DFT results

Au3O2 (R-3m) | PBEsol | DOS within ~0.4 eV of EF: 0.407 states/eV per atom
Y2ScInN4 (Cmmm), 2 GPa | r²SCAN | first-shell Y bond distance (max.): 2.372 angstrom | relative volume change: -1.093 %
ZrCuAl (P-6m2) | PBEsol | e-ph resistivity at 300 K (I ∥ ab): 54.56 μΩ cm | e-ph resistivity at 300 K (I ∥ c): 80.91 μΩ cm | total EPC strength λ: 0.568 | mean free path of electrons at 300 K: 3.591 nm
BaSr2W2O9 (R3m) | r²SCAN | conduction-band effective mass: 0.89 m_0